DFT results

Crystal	Space group	Case	Method	Remark	Fermi contact hyperfine coupling a_iso of ¹⁷O [MHz]	b(¹⁷O) in A∥ = a + 2b [MHz]
α-quartz silicon dioxide	P3₂21, No. 154	oxygen–silicon divacancy (V_{O}–V_{Si}), charge +1, spin 1/2, about C1 symmetry, nucleus: O with 2 Si at 1.58 to 1.62 Å, 2.39 Å from the atom with the most spin	r2SCAN on HSE06 geometries	this charge is never the stable one; in a test radical the isotropic part was over 25% off the all-electron value	-10.1	-9.68